When the reaction CH3* + H* → CH4(g) (recombinative desorption) at the two atoms of one dimer (Ge-CH3 and Ge-H) on Ge(001)-(2×1), bare except at the reaction site (surface supercell of 2.56 nm²) is calculated with HSE06-D3(BJ)//r2SCAN+rVV10 (remark: r2SCAN+rVV10 missed its lab check on barriers), the activation barrier is 2.54 eV and the reverse barrier (from the adsorbed products) is 1.66 eV. When one impact of a neutral 6.8 eV Xe atom on uncovered Pt(111) substrate (projectile launched 30° from the normal, aimed to miss one top-layer platinum atom by 0.83 Å and another by 1.94 Å, 0 K substrate) is calculated with r2SCAN molecular dynamics (remark: not checked against measurements; one trajectory, not a mean), the number of the slab's bonds left broken is 0.00.